Calculated properties

Ni4Cu [I4/m] by DFT-PBEsol -> formation energy 0.03 eV/atom
Ca3 O8 Sr1 Zn4 [Pm] by DFT-PBEsol -> electron effective mass 0.33 m_e
NbMo3Se4Te4 [P3m1], V substituting for Mo (next to 6 Se), 1 in 9 by rVV10 -> density of states within about 0.4 eV of the Fermi level 0.485 states/eV per atom
Ag3 Pt1 [C2/m] by DFT-PBEsol -> volume 16.1 Å³/atom
orthorhombic CdP$_{2}$, manganese on the phosphorus site (MnP) (site 2 of 2), 1 of 16 replaced by DFT-r2SCAN -> lattice constant a 9.874 Å, lattice constant b 5.488 Å, lattice constant c 5.195 Å, mean distance from the doped site to its 2 nearest neighbours 2.253 Å, change in volume per atom 0.144 %
Hf3 Se8 Ta1 [P2/m], sheet, 2 monolayers by rVV10 -> work function 5.13 eV
Ca1 Mn2 O6 Sn1 [R3], magnesium on the manganese site (MgMn) (site 2 of 2), 1 of 8 replaced by DFT-HSE06 -> calculated widest gap near the Fermi level 2.053 eV, calculated gap between filled and empty levels 2.053 eV, net spin moment of the cell 27 μB, largest spin moment on one atom 4.313 μB
pyrochlore Sc$_{2}$Si$_{2}$O$_{7}$ [Fd-3m] by DFT-r2SCAN -> calculated band gap 4.32 eV
Cd3 S2 Te2 Zn1 [Pmm2], phosphorus on the tellurium site (PTe) (next to 2 Cd and 2 Zn), 1 of 8 replaced by DFT-r2SCAN -> substitution energy 1.36 eV
orthorhombic WTe$_{2}$ by DFT-HSE06 -> density of states within about 0.4 eV of the Fermi level 0.140 states/eV per atom
C5 Cr1 Nb2 Ta2 [R-3m], hafnium on the tantalum site (HfTa), 1 of 8 replaced by r²SCAN+rVV10 -> density of states within about 0.4 eV of the Fermi level 0.281 states/eV per atom, spin polarisation near the Fermi level 1.02 %, net spin moment of the cell 9.028 μB, largest spin moment on one atom 2.287 μB
montebrasite (LiHAlPO₅), germanium substituting for phosphorus (GeP), 1-in-4 replacement by DFT-r2SCAN -> substitution energy 5.62 eV
Hf2 S4 Se2 Ti1 [C2/m] by DFT (LDA) -> calculated smallest direct gap 0.314 eV
C2 Mo3 N2 Ti1 [P3m1] by HSEsol -> largest spin moment on one atom 0.496 μB
Hf3 S5 Se5 Sn2 [P3m1], gallium on the tin site (GaSn) (site 2 of 2), 1 of 6 replaced by DFT-HSE06 (remark: doubtful: the run may have ended in a false, metastable or unconverged electronic or spin state) -> calculated widest gap near the Fermi level 0.832 eV, net spin moment of the cell 0.000 μB, largest spin moment on one atom 0.001 μB
BaSbH [P1], Si substituting for Sb (7-fold site), 1 in 12 by SOGGA11-X (remark: doubtful) -> calculated widest gap near the Fermi level 1.733 eV, calculated gap between filled and empty levels 1.733 eV, net spin moment of the cell 1 μB
Si1 W1 [P4/nmm], bismuth on the silicon site (BiSi), 1 of 16 replaced by DFT-r2SCAN -> lattice constant a 3.201 Å, lattice constant c 5.623 Å, mean distance from the doped site to its 14 nearest neighbours 2.890 Å, change in volume per atom 2.921 %
As1 O2 [Pnma], sheet, 2 monolayers by rev-vdW-DF2 -> calculated smallest direct gap 3.143 eV
S2 Se2 V1 W1 [P3m1], neutral vanadium antisite on the tungsten site (next to 3 S and 3 Se), calculated in a cell of 36 atoms by r²SCAN+D3(BJ) -> mean outward shift of the defect site's first shell of neighbours -0.050 Å, largest shift of a host atom 0.071 Å
rock-salt TiN [Fm-3m] by DFT-HSE06 -> density of states within about 0.4 eV of the Fermi level 0.321 states/eV per atom
Sr2CdO3 [Immm], (001) surface, 10.4 Å film by DFT-PBEsol -> electron affinity 1.56 eV
Cr3 N1 [P312] by MS1 -> density of states within about 0.4 eV of the Fermi level 0.937 states/eV per atom
Ba1 Rb2 Se4 Sn2 [C2/m] by TASK -> electron effective mass 0.39 m_e
Al1 Fe1 Ru1 Ta1 (1 1 0) [F-43m], 8.5 Å thick by r²SCAN+rVV10 -> work function 4.83 eV